First-principles data

Q: What does DFT-r2SCAN give for Co on N's site in TaN (P-62m) (remark: not checked against measurements; may not be converged with the cell's size)?
A: The solution energy (against bulk Co and N2) is 6.66 eV.

Task: estimate the r2SCAN+rVV10 result for polar orthorhombic (Pca21) HfO$_2$ with Er on 6.25% of the cation sites and compensating vacancies on 1.56% of the O sites (in-plane cell vectors of the polar phase's (001) plane scaled by +2% biaxial strain, own orientation of lowest energy, one special quasi-random Hf$_{30}$Er$_2$O$_{63}$ cell).
Answer: effective coordination number of Er 6.3, mean bond length of Er 2.258 Å, effective coordination number of Hf 6.6, mean bond length of Hf 2.136 Å, effective coordination number of O 3.3 and mean bond length of O 2.140 Å

Q: What does RPBE//rev-vdW-DF2 give for OH coadsorbed with acac on Ir(211) (acac preadsorbed at 1.6 nm⁻²) (1.82 nm² cell, acac: acetylacetonate) (remark: the same calculation in rev-vdW-DF2 missed its lab check on clean surfaces; the layer has a lower arrangement that the search missed; the search may have missed a lower arrangement of the layer; the clean surface's cell may differ in width)?
A: The change in adsorption energy from the clean surface (positive if weaker) is 0.09 eV.

Task: estimate the r2SCAN+rVV10 result for a loss peak (mostly the O-C stretch of CH3 bonded to O) in the infrared difference spectrum (after less before, reacting groups only, field normal to the surface, 20 cm-1 line width) of the step O-Hf(OMe)3* → O-HfH(OMe)2* + H2C=O (earlier: Hf(OMe)4 monomer binds at O-H and loses OMe as MeOH) on (101) surface of α-cristobalite SiO$_2$ with 4.9 Q³ silanols/nm² (lateral cell size 1.6 nm²) (remark: such values missed their lab check in r2SCAN+rVV10; the product may have lower forms).
Answer: harmonic wavenumber 1207 cm-1